Relaxed structures from a DFT study of an adlayer of CH3CH(CH2)CH3 on Al-terminated NiAl(100)

They can include metastable forms and reference structures, such as a clean host or a free molecule. Learned potentials proposed many of the starting structures, and made any amorphous part.

A slab (Al48C12H27Ni36), relaxed in rev-vdW-DF2 with the first 48 atoms held:
123
Lattice="10.3862 0 0 -3.9947 9.5872 0 0 0 27.5" pbc="T T F"
Al 1.997 0.4 6
Al 5.992 1.198 6
Al -0.399 1.997 6
Al 3.595 2.796 6
Al 7.59 3.595 6
Al 1.198 4.394 6
Al 5.193 5.193 6
Al -1.198 5.992 6
Al 2.796 6.791 6
Al 6.791 7.59 6
Al 0.399 8.389 6
Al 4.394 9.188 6
Ni 0 0 7.44
Ni 3.995 0.799 7.44
Ni 7.989 1.598 7.44
Ni 1.598 2.397 7.44
Ni 5.593 3.196 7.44
Ni -0.799 3.995 7.44
Ni 3.196 4.794 7.44
Ni 7.19 5.593 7.44
Ni 0.799 6.392 7.44
Ni 4.794 7.19 7.44
Ni -1.598 7.989 7.44
Ni 2.397 8.788 7.44
Al 1.997 0.4 8.881
Al 5.992 1.198 8.881
Al -0.399 1.997 8.881
Al 3.595 2.796 8.881
Al 7.59 3.595 8.881
Al 1.198 4.394 8.881
Al 5.193 5.193 8.881
Al -1.198 5.992 8.881
Al 2.796 6.791 8.881
Al 6.791 7.59 8.881
Al 0.399 8.389 8.881
Al 4.394 9.188 8.881
Ni 0 0 10.321
Ni 3.995 0.799 10.321
Ni 7.989 1.598 10.321
Ni 1.598 2.397 10.321
Ni 5.593 3.196 10.321
Ni -0.799 3.995 10.321
Ni 3.196 4.794 10.321
Ni 7.19 5.593 10.321
Ni 0.799 6.392 10.321
Ni 4.794 7.19 10.321
Ni -1.598 7.989 10.321
Ni 2.397 8.788 10.321
Al 1.977 0.383 11.77
Al 5.99 1.195 11.765
Al -0.392 2.015 11.779
Al 3.597 2.795 11.755
Al 7.579 3.572 11.772
Al 1.203 4.399 11.766
Al 5.207 5.208 11.774
Al -1.194 5.996 11.75
Al 2.786 6.766 11.773
Al 6.791 7.596 11.766
Al 0.412 8.408 11.77
Al 4.389 9.188 11.753
Ni 7.272 5.585 13.239
Ni 10.276 0.012 13.268
Ni 3.927 0.868 13.278
Ni 8.021 1.532 13.288
Ni 1.671 2.4 13.258
Ni 5.529 3.191 13.268
Ni -0.829 4.065 13.252
Ni 3.251 4.719 13.273
Ni 0.715 6.412 13.278
Ni 4.755 7.253 13.274
Ni -1.542 7.926 13.277
Ni 2.48 8.76 13.258
Al 1.915 0.34 14.538
Al 5.982 1.181 14.514
Al 1.203 4.4 14.527
Al 6.797 7.586 14.517
Al -0.357 2.075 14.581
Al 7.555 3.544 14.562
Al 5.257 5.249 14.564
Al 2.755 6.714 14.559
Al 0.453 8.466 14.556
Al 3.608 2.801 14.824
Al -1.211 5.985 14.81
Al 4.375 9.183 14.836
H -0.034 7.95 16.624
C 3.429 2.584 16.827
C -1.049 6.018 16.831
H 2.731 1.727 16.929
C 4.517 9.04 16.852
H 6.701 1.541 16.999
H 5.42 8.419 17.02
H 9.217 1.489 17.121
H 2.162 4.331 17.056
H 4.559 5.095 17.146
H -0.398 5.163 17.095
H 3.674 8.425 17.227
H 4.385 2.227 17.256
H -2.038 5.782 17.266
H -2.396 8.38 17.314
C -0.498 7.313 17.446
C 8.616 0.737 17.69
C 2.901 3.758 17.667
C 7.242 1.351 17.946
H 1.468 6.528 17.95
C 4.026 4.721 18.042
C -1.599 8.178 18.051
C 0.642 7.072 18.434
H -1.21 9.148 18.403
H 6.618 0.665 18.545
H 7.312 2.313 18.478
H 1.303 2.639 18.644
H 3.653 5.6 18.592
H 4.773 4.21 18.672
H -0.02 0.125 18.846
H 1.041 8.021 18.83
C 2.159 3.275 18.918
H -2.063 7.658 18.905
C 9.345 0.499 19.017
H 0.288 6.464 19.282
H 1.782 4.119 19.518
H 9.416 1.425 19.612
H 2.832 2.677 19.556
H 4.813 9.335 19.619

A slab (Al48C12H27Ni36), relaxed in rev-vdW-DF2 with the first 48 atoms held:
123
Lattice="10.3862 0 0 -3.9947 9.5872 0 0 0 27.5" pbc="T T F"
Al 1.997 0.4 6
Al 5.992 1.198 6
Al -0.399 1.997 6
Al 3.595 2.796 6
Al 7.59 3.595 6
Al 1.198 4.394 6
Al 5.193 5.193 6
Al -1.198 5.992 6
Al 2.796 6.791 6
Al 6.791 7.59 6
Al 0.399 8.389 6
Al 4.394 9.188 6
Ni 0 0 7.44
Ni 3.995 0.799 7.44
Ni 7.989 1.598 7.44
Ni 1.598 2.397 7.44
Ni 5.593 3.196 7.44
Ni -0.799 3.995 7.44
Ni 3.196 4.794 7.44
Ni 7.19 5.593 7.44
Ni 0.799 6.392 7.44
Ni 4.794 7.19 7.44
Ni -1.598 7.989 7.44
Ni 2.397 8.788 7.44
Al 1.997 0.4 8.881
Al 5.992 1.198 8.881
Al -0.399 1.997 8.881
Al 3.595 2.796 8.881
Al 7.59 3.595 8.881
Al 1.198 4.394 8.881
Al 5.193 5.193 8.881
Al -1.198 5.992 8.881
Al 2.796 6.791 8.881
Al 6.791 7.59 8.881
Al 0.399 8.389 8.881
Al 4.394 9.188 8.881
Ni 0 0 10.321
Ni 3.995 0.799 10.321
Ni 7.989 1.598 10.321
Ni 1.598 2.397 10.321
Ni 5.593 3.196 10.321
Ni -0.799 3.995 10.321
Ni 3.196 4.794 10.321
Ni 7.19 5.593 10.321
Ni 0.799 6.392 10.321
Ni 4.794 7.19 10.321
Ni -1.598 7.989 10.321
Ni 2.397 8.788 10.321
Al 1.192 4.385 11.75
Al 2.006 0.401 11.773
Al 6.014 1.202 11.773
Al -0.414 1.967 11.79
Al 3.58 2.793 11.761
Al 7.591 3.604 11.768
Al 5.208 5.182 11.756
Al -1.201 5.97 11.772
Al 2.817 6.83 11.76
Al 6.784 7.609 11.769
Al 0.379 8.4 11.756
Al 4.392 9.186 11.776
Ni 3.182 4.841 13.16
Ni 0.832 6.411 13.171
Ni 4.068 0.836 13.253
Ni 7.975 1.615 13.333
Ni 1.521 2.399 13.285
Ni 5.582 3.126 13.271
Ni -0.752 3.907 13.262
Ni 7.164 5.687 13.28
Ni 4.866 7.155 13.282
Ni -1.656 7.929 13.267
Ni 2.329 8.846 13.283
Ni -3.974 9.576 13.319
Al 2.072 0.406 14.535
Al 3.533 2.837 14.549
Al 7.588 3.676 14.514
Al 0.335 8.359 14.549
Al 4.362 9.148 14.525
Al 1.232 4.454 14.573
Al 5.158 5.123 14.554
Al -1.143 5.929 14.575
Al 2.814 6.822 14.58
Al 5.988 1.204 14.83
Al -0.41 1.946 14.826
Al 6.798 7.614 14.82
H 5.564 5.652 16.602
C 5.974 1.434 16.841
C -0.509 2.147 16.839
C 6.664 7.537 16.841
H 1.226 3.455 16.931
H 6.617 2.321 17.01
H 8.996 2.799 16.998
H 1.021 8.403 16.992
H 2.021 1.062 17.088
H 6.095 8.436 17.143
H 4.96 1.754 17.157
H 9.598 1.173 17.287
H -2.707 7.677 17.255
H 3.325 9.377 17.263
H 7.861 5.119 17.414
C 6.018 6.279 17.44
C 0.692 2.731 17.599
C 6.452 0.292 17.751
H 4.072 7.177 17.826
C 1.699 1.645 17.973
C 1.366 8.829 17.955
C 7.039 5.364 18.108
H 2.606 2.068 18.434
H 6.583 4.42 18.447
C 4.838 6.591 18.359
H 0.485 9.278 18.444
H -0.395 4.359 18.563
H 1.714 7.986 18.572
H 1.247 0.93 18.682
H 4.364 5.67 18.735
C 0.27 3.526 18.838
H 7.75 1.541 18.988
H 7.484 5.869 18.982
C 6.934 0.813 19.111
H 5.176 7.186 19.224
H 1.143 3.945 19.364
H -0.275 2.878 19.546
H 6.108 1.316 19.641
H 3.304 9.581 19.752

A slab (Al48C12H27Ni36), relaxed in rev-vdW-DF2 with the first 48 atoms held:
123
Lattice="10.3862 0 0 -3.9947 9.5872 0 0 0 27.5" pbc="T T F"
Al 1.997 0.4 6
Al 5.992 1.198 6
Al -0.399 1.997 6
Al 3.595 2.796 6
Al 7.59 3.595 6
Al 1.198 4.394 6
Al 5.193 5.193 6
Al -1.198 5.992 6
Al 2.796 6.791 6
Al 6.791 7.59 6
Al 0.399 8.389 6
Al 4.394 9.188 6
Ni 0 0 7.44
Ni 3.995 0.799 7.44
Ni 7.989 1.598 7.44
Ni 1.598 2.397 7.44
Ni 5.593 3.196 7.44
Ni -0.799 3.995 7.44
Ni 3.196 4.794 7.44
Ni 7.19 5.593 7.44
Ni 0.799 6.392 7.44
Ni 4.794 7.19 7.44
Ni -1.598 7.989 7.44
Ni 2.397 8.788 7.44
Al 1.997 0.4 8.881
Al 5.992 1.198 8.881
Al -0.399 1.997 8.881
Al 3.595 2.796 8.881
Al 7.59 3.595 8.881
Al 1.198 4.394 8.881
Al 5.193 5.193 8.881
Al -1.198 5.992 8.881
Al 2.796 6.791 8.881
Al 6.791 7.59 8.881
Al 0.399 8.389 8.881
Al 4.394 9.188 8.881
Ni 0 0 10.321
Ni 3.995 0.799 10.321
Ni 7.989 1.598 10.321
Ni 1.598 2.397 10.321
Ni 5.593 3.196 10.321
Ni -0.799 3.995 10.321
Ni 3.196 4.794 10.321
Ni 7.19 5.593 10.321
Ni 0.799 6.392 10.321
Ni 4.794 7.19 10.321
Ni -1.598 7.989 10.321
Ni 2.397 8.788 10.321
Al 1.978 0.381 11.773
Al 5.99 1.196 11.765
Al -0.391 2.017 11.773
Al 3.597 2.792 11.753
Al 7.573 3.577 11.772
Al 1.204 4.397 11.766
Al 5.207 5.207 11.779
Al -1.196 5.998 11.75
Al 2.789 6.766 11.77
Al 6.794 7.596 11.767
Al 0.412 8.409 11.769
Al 4.392 9.189 11.755
Ni -0.836 4.068 13.24
Ni 10.295 0.023 13.272
Ni 3.935 0.866 13.258
Ni 8.009 1.538 13.267
Ni 1.67 2.388 13.275
Ni 5.52 3.2 13.288
Ni 3.25 4.697 13.268
Ni 7.267 5.592 13.252
Ni 0.718 6.42 13.276
Ni 4.767 7.259 13.259
Ni -1.547 7.922 13.278
Ni 2.487 8.752 13.278
Al 5.979 1.183 14.514
Al 1.194 4.401 14.519
Al 2.771 6.692 14.539
Al 6.794 7.598 14.529
Al 1.94 0.333 14.559
Al -0.372 2.079 14.562
Al 7.557 3.544 14.561
Al 5.25 5.263 14.581
Al 0.45 8.47 14.554
Al 3.599 2.778 14.837
Al -1.2 5.98 14.81
Al 4.393 9.202 14.825
H 0.151 7.84 16.606
C -1.226 6.147 16.831
C 4.253 8.962 16.828
C 3.415 2.858 16.853
H 3.74 7.983 16.931
H 6.053 2.032 17.004
H 2.486 3.439 17.02
H -0.264 1.396 17.131
H 5.002 4.318 17.109
H -2.268 6.398 17.101
H 6.352 8.476 17.079
H 7.539 0.115 17.248
H 3.188 1.842 17.234
H -1.038 5.148 17.266
H 1.473 5.856 17.343
C -0.259 7.176 17.437
C 4.552 3.472 17.685
C 5.533 8.944 17.677
C 5.663 2.459 17.947
H -1.763 8.682 17.896
C 9.976 0.773 18.035
C 0.966 6.52 18.064
H 1.698 7.268 18.41
C -0.94 8.148 18.398
H 6.518 2.911 18.476
H 0.54 0.778 18.592
H 5.285 1.618 18.553
H 9.21 1.273 18.651
H 5.113 7.053 18.681
H 3.295 4.842 18.833
H -0.23 8.897 18.785
H 0.665 5.903 18.927
C 5.366 8.093 18.941
C 4.045 4.057 19.009
H -1.367 7.6 19.255
H 6.286 8.081 19.547
H 3.571 3.268 19.617
H 4.867 4.494 19.599
H 4.55 8.492 19.566

A slab (Al48C16H36Ni36), relaxed in rev-vdW-DF2 with the first 48 atoms held:
136
Lattice="10.3862 0 0 -3.9947 9.5872 0 0 0 27.5" pbc="T T F"
Al 1.997 0.4 6
Al 5.992 1.198 6
Al -0.399 1.997 6
Al 3.595 2.796 6
Al 7.59 3.595 6
Al 1.198 4.394 6
Al 5.193 5.193 6
Al -1.198 5.992 6
Al 2.796 6.791 6
Al 6.791 7.59 6
Al 0.399 8.389 6
Al 4.394 9.188 6
Ni 0 0 7.44
Ni 3.995 0.799 7.44
Ni 7.989 1.598 7.44
Ni 1.598 2.397 7.44
Ni 5.593 3.196 7.44
Ni -0.799 3.995 7.44
Ni 3.196 4.794 7.44
Ni 7.19 5.593 7.44
Ni 0.799 6.392 7.44
Ni 4.794 7.19 7.44
Ni -1.598 7.989 7.44
Ni 2.397 8.788 7.44
Al 1.997 0.4 8.881
Al 5.992 1.198 8.881
Al -0.399 1.997 8.881
Al 3.595 2.796 8.881
Al 7.59 3.595 8.881
Al 1.198 4.394 8.881
Al 5.193 5.193 8.881
Al -1.198 5.992 8.881
Al 2.796 6.791 8.881
Al 6.791 7.59 8.881
Al 0.399 8.389 8.881
Al 4.394 9.188 8.881
Ni 0 0 10.321
Ni 3.995 0.799 10.321
Ni 7.989 1.598 10.321
Ni 1.598 2.397 10.321
Ni 5.593 3.196 10.321
Ni -0.799 3.995 10.321
Ni 3.196 4.794 10.321
Ni 7.19 5.593 10.321
Ni 0.799 6.392 10.321
Ni 4.794 7.19 10.321
Ni -1.598 7.989 10.321
Ni 2.397 8.788 10.321
Al 3.602 2.795 11.748
Al 2.79 6.792 11.748
Al 1.975 0.419 11.767
Al 5.972 1.21 11.766
Al -0.409 2.006 11.754
Al 7.613 3.577 11.768
Al 1.216 4.385 11.773
Al 5.176 5.202 11.773
Al -1.221 6.01 11.768
Al 6.801 7.581 11.754
Al 0.419 8.377 11.766
Al 4.417 9.168 11.767
Ni 3.919 0.759 13.246
Ni 7.98 1.482 13.246
Ni -1.589 8.105 13.246
Ni 2.473 8.828 13.246
Ni 0 0 13.271
Ni 1.594 2.41 13.268
Ni 5.602 3.275 13.25
Ni -0.719 4.068 13.27
Ni 3.196 4.793 13.283
Ni 7.111 5.519 13.27
Ni 0.789 6.312 13.251
Ni 4.798 7.177 13.268
Al 5.937 1.229 14.543
Al -0.43 2.022 14.491
Al 3.621 2.775 14.491
Al 7.654 3.526 14.538
Al -1.263 6.061 14.538
Al 2.77 6.812 14.491
Al 6.822 7.565 14.491
Al 0.454 8.358 14.543
Al 1.973 0.438 14.802
Al 1.218 4.393 14.817
Al 5.173 5.194 14.817
Al 4.419 9.149 14.802
C 1.8 0.241 16.81
C 1.384 4.267 16.83
C 5.007 5.319 16.83
C 4.591 9.345 16.811
H 9.257 0.633 16.926
H -2.867 8.953 16.925
H 4.13 1.79 17.038
H 1.951 3.328 16.977
H 7.027 3.407 17.03
H -0.637 6.177 17.03
H 4.441 6.258 16.977
H 2.262 7.794 17.036
H 6.667 0.685 17.193
H 1.211 1.092 17.206
H -0.662 3.664 17.243
H 4.326 4.52 17.181
H 2.064 5.067 17.182
H 7.054 5.921 17.244
H 5.179 8.494 17.206
H -0.277 8.899 17.193
C 3.025 0.018 17.709
C 0.143 4.247 17.739
C 6.248 5.337 17.739
C 3.365 9.566 17.709
C 3.791 1.312 17.976
C 6.763 3.921 17.977
C -0.374 5.664 17.977
C 2.599 8.272 17.975
H 3.155 2.037 18.509
H 5.985 3.308 18.461
H 0.404 6.277 18.462
H 3.236 7.547 18.508
H 4.686 1.131 18.591
H 7.658 3.908 18.617
H -1.268 5.675 18.618
H 1.704 8.451 18.59
H 8.299 1.571 18.877
H -1.91 8.013 18.875
C 7.767 0.622 19.041
H 0.738 2.525 18.953
H 5.654 7.06 18.954
C -1.378 8.962 19.04
C 0.438 3.576 19.086
C 5.953 6.008 19.087
H 1.939 0.048 19.592
H 1.26 4.099 19.603
H 5.13 5.485 19.603
H 4.45 9.536 19.593
H 6.894 0.824 19.684
H -0.506 8.759 19.684
H -0.442 3.594 19.75
H 6.833 5.99 19.751

A slab (Al48C16H36Ni36), relaxed in rev-vdW-DF2 with the first 48 atoms held:
136
Lattice="10.3862 0 0 -3.9947 9.5872 0 0 0 27.5" pbc="T T F"
Al 1.997 0.4 6
Al 5.992 1.198 6
Al -0.399 1.997 6
Al 3.595 2.796 6
Al 7.59 3.595 6
Al 1.198 4.394 6
Al 5.193 5.193 6
Al -1.198 5.992 6
Al 2.796 6.791 6
Al 6.791 7.59 6
Al 0.399 8.389 6
Al 4.394 9.188 6
Ni 0 0 7.44
Ni 3.995 0.799 7.44
Ni 7.989 1.598 7.44
Ni 1.598 2.397 7.44
Ni 5.593 3.196 7.44
Ni -0.799 3.995 7.44
Ni 3.196 4.794 7.44
Ni 7.19 5.593 7.44
Ni 0.799 6.392 7.44
Ni 4.794 7.19 7.44
Ni -1.598 7.989 7.44
Ni 2.397 8.788 7.44
Al 1.997 0.4 8.881
Al 5.992 1.198 8.881
Al -0.399 1.997 8.881
Al 3.595 2.796 8.881
Al 7.59 3.595 8.881
Al 1.198 4.394 8.881
Al 5.193 5.193 8.881
Al -1.198 5.992 8.881
Al 2.796 6.791 8.881
Al 6.791 7.59 8.881
Al 0.399 8.389 8.881
Al 4.394 9.188 8.881
Ni 0 0 10.321
Ni 3.995 0.799 10.321
Ni 7.989 1.598 10.321
Ni 1.598 2.397 10.321
Ni 5.593 3.196 10.321
Ni -0.799 3.995 10.321
Ni 3.196 4.794 10.321
Ni 7.19 5.593 10.321
Ni 0.799 6.392 10.321
Ni 4.794 7.19 10.321
Ni -1.598 7.989 10.321
Ni 2.397 8.788 10.321
Al 3.6 2.794 11.742
Al 2.792 6.795 11.747
Al 1.975 0.415 11.769
Al 5.973 1.213 11.764
Al -0.409 2.004 11.752
Al 7.611 3.582 11.775
Al 1.214 4.382 11.771
Al 5.179 5.205 11.774
Al -1.222 6.01 11.765
Al 6.801 7.581 11.756
Al 0.421 8.379 11.767
Al 4.419 9.168 11.767
Ni 3.918 0.763 13.247
Ni 7.979 1.492 13.237
Ni 5.607 3.277 13.249
Ni 0.791 6.313 13.249
Ni 2.476 8.833 13.235
Ni 10.378 0.006 13.28
Ni 1.593 2.396 13.273
Ni -0.729 4.058 13.252
Ni 3.189 4.802 13.268
Ni 7.108 5.528 13.286
Ni 4.804 7.176 13.28
Ni -1.572 8.098 13.251
Al 5.937 1.226 14.543
Al -0.435 2.031 14.498
Al 3.62 2.787 14.467
Al -1.254 6.046 14.53
Al 2.774 6.818 14.492
Al 6.83 7.577 14.49
Al 7.647 3.527 14.568
Al 0.465 8.36 14.552
Al 1.961 0.416 14.805
Al 1.213 4.386 14.8
Al 5.16 5.191 14.826
Al 4.413 9.156 14.797
C 2.139 0.617 16.811
C 1.433 4.333 16.811
C 5.141 5.407 16.84
C 4.565 9.405 16.799
H 9.158 0.747 16.904
H 2.821 1.48 16.934
H 4.857 2.622 16.947
H 2.292 3.653 16.957
H -1.155 5.365 16.991
H 5.589 6.405 17.008
H -2.862 7.603 17.049
H 2.444 7.626 17.052
H -0.536 8.505 17.122
H 6.545 0.542 17.164
H 1.168 0.962 17.217
H 1.795 5.323 17.154
H 4.085 5.519 17.155
H 5.215 8.607 17.206
H -0.254 3.041 17.265
H 6.82 4.138 17.364
C 0.29 3.892 17.735
C -1.341 9.046 17.677
C 3.323 9.522 17.693
C 5.822 4.402 17.782
C 5.015 3.117 17.923
C -0.706 5.025 17.946
C -2.452 8.048 17.976
C 2.715 8.153 17.987
H 4.025 3.332 18.358
H -0.196 5.896 18.394
H 3.438 7.516 18.524
H -3.284 8.549 18.498
H 5.523 2.396 18.578
H -1.536 4.729 18.606
H -2.095 7.222 18.605
H 1.801 8.231 18.595
H 4.107 0.631 18.816
H 8.018 1.681 18.808
C 7.653 0.659 19.003
H 1.519 2.579 18.979
C -0.73 9.536 18.995
C 0.813 3.413 19.096
H 6.623 5.928 19.138
C 6.035 5.001 19.178
H 8.448 0.116 19.542
H 2.51 0.493 19.588
H 1.342 4.234 19.609
H 5.06 5.242 19.634
H -0.369 8.694 19.608
H 6.78 0.726 19.673
H -0.009 3.077 19.749
H 6.551 4.293 19.848

A slab (Al48C16H36Ni36), relaxed in rev-vdW-DF2 with the first 48 atoms held:
136
Lattice="10.3862 0 0 -3.9947 9.5872 0 0 0 27.5" pbc="T T F"
Al 1.997 0.4 6
Al 5.992 1.198 6
Al -0.399 1.997 6
Al 3.595 2.796 6
Al 7.59 3.595 6
Al 1.198 4.394 6
Al 5.193 5.193 6
Al -1.198 5.992 6
Al 2.796 6.791 6
Al 6.791 7.59 6
Al 0.399 8.389 6
Al 4.394 9.188 6
Ni 0 0 7.44
Ni 3.995 0.799 7.44
Ni 7.989 1.598 7.44
Ni 1.598 2.397 7.44
Ni 5.593 3.196 7.44
Ni -0.799 3.995 7.44
Ni 3.196 4.794 7.44
Ni 7.19 5.593 7.44
Ni 0.799 6.392 7.44
Ni 4.794 7.19 7.44
Ni -1.598 7.989 7.44
Ni 2.397 8.788 7.44
Al 1.997 0.4 8.881
Al 5.992 1.198 8.881
Al -0.399 1.997 8.881
Al 3.595 2.796 8.881
Al 7.59 3.595 8.881
Al 1.198 4.394 8.881
Al 5.193 5.193 8.881
Al -1.198 5.992 8.881
Al 2.796 6.791 8.881
Al 6.791 7.59 8.881
Al 0.399 8.389 8.881
Al 4.394 9.188 8.881
Ni 0 0 10.321
Ni 3.995 0.799 10.321
Ni 7.989 1.598 10.321
Ni 1.598 2.397 10.321
Ni 5.593 3.196 10.321
Ni -0.799 3.995 10.321
Ni 3.196 4.794 10.321
Ni 7.19 5.593 10.321
Ni 0.799 6.392 10.321
Ni 4.794 7.19 10.321
Ni -1.598 7.989 10.321
Ni 2.397 8.788 10.321
Al -0.408 2.002 11.746
Al 3.603 2.79 11.746
Al 2.787 6.796 11.746
Al 6.799 7.584 11.746
Al 1.978 0.411 11.77
Al 5.972 1.213 11.769
Al 7.611 3.583 11.769
Al 1.217 4.381 11.77
Al 5.174 5.205 11.77
Al -1.218 6.007 11.769
Al 0.421 8.376 11.769
Al 4.412 9.175 11.77
Ni 5.61 3.287 13.249
Ni -0.722 4.046 13.248
Ni -1.581 8.08 13.248
Ni 2.474 8.839 13.249
Ni 10.377 0.003 13.271
Ni 3.912 0.754 13.26
Ni 7.979 1.504 13.26
Ni 1.604 2.389 13.271
Ni 3.186 4.796 13.271
Ni 7.107 5.548 13.26
Ni 0.789 6.297 13.26
Ni 4.799 7.183 13.271
Al 5.932 1.234 14.547
Al -0.422 2.022 14.479
Al 3.626 2.785 14.48
Al 7.645 3.554 14.547
Al -1.258 6.027 14.547
Al 2.774 6.815 14.479
Al 6.822 7.579 14.48
Al 0.454 8.347 14.547
Al 1.961 0.407 14.809
Al 1.219 4.363 14.809
Al 5.157 5.2 14.81
Al 4.414 9.157 14.809
C 2.054 0.597 16.825
C 1.358 4.524 16.825
C 5.25 5.391 16.826
C 4.554 9.317 16.825
H 4.619 2.674 16.936
H -0.905 2.894 16.932
H -2.572 7.468 16.934
H 2.291 7.688 16.931
H 9.205 0.606 16.987
H 2.609 1.54 16.988
H 2.014 5.4 16.987
H 5.803 6.335 16.988
H 6.582 0.585 17.166
H 1.035 0.798 17.208
H 1.938 3.662 17.208
H 6.797 3.907 17.167
H -0.608 5.378 17.165
H 4.231 5.592 17.208
H 5.133 8.455 17.208
H -0.394 8.699 17.165
C 5.888 4.293 17.689
C 0.098 4.688 17.687
C -1.303 9.085 17.687
C 3.294 9.481 17.687
C 4.94 3.119 17.898
C -0.619 3.36 17.894
C -2.251 7.912 17.896
C 2.577 8.153 17.894
H 0.034 2.648 18.427
H 4.032 3.447 18.431
H 3.229 7.441 18.427
H -3.159 8.24 18.43
H 5.416 2.319 18.484
H 8.845 3.489 18.479
H -1.775 7.111 18.482
H 1.654 8.283 18.479
H 3.886 0.829 18.95
H 8.056 1.507 18.952
H 7.08 5.625 18.951
H 0.866 6.301 18.952
C 3.138 0.032 19.054
C 7.609 0.509 19.055
C 6.333 4.827 19.055
C 0.418 5.303 19.055
H 2.272 0.451 19.594
H 1.139 4.665 19.594
H 5.466 5.246 19.595
H 4.335 9.458 19.595
H 6.706 0.598 19.681
H 6.764 4.029 19.682
H -0.485 5.391 19.681
H -0.426 8.82 19.68

A slab (Al48C20H45Ni36), relaxed in rev-vdW-DF2 with the first 48 atoms held:
149
Lattice="10.3862 0 0 -3.9947 9.5872 0 0 0 27.5" pbc="T T F"
Al 1.997 0.4 6
Al 5.992 1.198 6
Al -0.399 1.997 6
Al 3.595 2.796 6
Al 7.59 3.595 6
Al 1.198 4.394 6
Al 5.193 5.193 6
Al -1.198 5.992 6
Al 2.796 6.791 6
Al 6.791 7.59 6
Al 0.399 8.389 6
Al 4.394 9.188 6
Ni 0 0 7.44
Ni 3.995 0.799 7.44
Ni 7.989 1.598 7.44
Ni 1.598 2.397 7.44
Ni 5.593 3.196 7.44
Ni -0.799 3.995 7.44
Ni 3.196 4.794 7.44
Ni 7.19 5.593 7.44
Ni 0.799 6.392 7.44
Ni 4.794 7.19 7.44
Ni -1.598 7.989 7.44
Ni 2.397 8.788 7.44
Al 1.997 0.4 8.881
Al 5.992 1.198 8.881
Al -0.399 1.997 8.881
Al 3.595 2.796 8.881
Al 7.59 3.595 8.881
Al 1.198 4.394 8.881
Al 5.193 5.193 8.881
Al -1.198 5.992 8.881
Al 2.796 6.791 8.881
Al 6.791 7.59 8.881
Al 0.399 8.389 8.881
Al 4.394 9.188 8.881
Ni 0 0 10.321
Ni 3.995 0.799 10.321
Ni 7.989 1.598 10.321
Ni 1.598 2.397 10.321
Ni 5.593 3.196 10.321
Ni -0.799 3.995 10.321
Ni 3.196 4.794 10.321
Ni 7.19 5.593 10.321
Ni 0.799 6.392 10.321
Ni 4.794 7.19 10.321
Ni -1.598 7.989 10.321
Ni 2.397 8.788 10.321
Al 6.011 1.185 11.733
Al 7.606 3.628 11.744
Al 5.162 5.19 11.739
Al 6.8 7.626 11.748
Al 4.367 9.199 11.745
Al 2 0.412 11.752
Al -0.346 1.998 11.779
Al 3.576 2.777 11.783
Al 1.196 4.4 11.793
Al -1.193 5.973 11.756
Al 2.796 6.767 11.761
Al 0.37 8.365 11.779
Ni 4.033 0.778 13.235
Ni 8.1 1.687 13.193
Ni 5.574 3.173 13.178
Ni 7.11 5.71 13.19
Ni 4.844 7.23 13.197
Ni -0.685 3.903 13.337
Ni 3.135 4.692 13.3
Ni 0.793 6.382 13.316
Ni -1.615 7.97 13.264
Ni 2.284 8.7 13.253
Ni 6.354 9.581 13.26
Ni 1.612 2.484 13.388
Al 1.999 0.416 14.464
Al 6.094 1.196 14.453
Al 7.561 3.683 14.468
Al 5.161 5.194 14.483
Al -1.251 5.931 14.48
Al 2.86 6.758 14.518
Al 4.311 9.204 14.483
Al -0.378 1.91 14.83
Al 3.7 2.771 14.777
Al 6.753 7.621 14.78
Al 0.372 8.41 14.836
Al 1.185 4.466 14.902
H 4.662 1.411 16.617
H 8.355 1.987 16.669
C 4.071 2.343 16.72
H -1.267 8.602 16.71
C 9.454 1.977 16.769
H 6.631 3.631 16.821
C 6.91 7.311 16.776
H 4.149 7.618 16.766
C -0.206 8.304 16.793
C 1.547 4.361 16.898
H 2.637 4.536 16.911
H -2.522 6.757 16.861
H -0.272 7.209 16.922
H 5.711 5.558 17.027
H 3.087 1.993 17.07
H -0.667 2.98 17.12
H 1.43 3.299 17.157
H 1.529 0.765 17.281
H -1.113 5.109 17.255
H -3.28 8.264 17.286
H 2.335 9.386 17.353
H 5.546 9.537 17.444
H 6.566 2.06 17.647
C 5.871 6.517 17.57
C 6.252 3.111 17.722
H 4.409 4.226 17.748
C 4.516 7.189 17.716
C 9.811 0.942 17.842
C 4.734 3.175 17.834
H 1.154 6.277 17.754
C 0.949 5.228 18.017
H 3.994 0.407 18.056
H 3.762 6.468 18.066
C 0.32 8.949 18.088
C 0.909 0.929 18.179
C -0.559 5.076 18.21
C 1.834 8.929 18.225
H 2.198 7.899 18.31
H 4.554 8.006 18.451
H 1.212 1.891 18.621
H 6.762 3.55 18.59
H -0.801 4.117 18.692
H 1.154 0.141 18.907
H -0.954 5.872 18.854
H 7.941 1.129 18.98
H 7.321 5.628 18.963
C 6.379 6.188 18.982
C 9.025 1.146 19.145
H 2.161 9.463 19.132
C 4.345 2.699 19.245
H -1.388 8.184 19.242
H 2.723 5.093 19.312
H 3.259 2.573 19.351
C 1.633 4.96 19.366
C -0.311 8.37 19.365
H 4.822 1.737 19.482
H 6.557 7.129 19.531
H 9.279 2.115 19.606
H 5.639 5.606 19.555
H 1.439 3.927 19.697
H 0.165 7.425 19.659
H 9.268 0.359 19.879
H 4.678 3.425 20.006
H 1.25 5.631 20.152
H -0.183 9.072 20.206
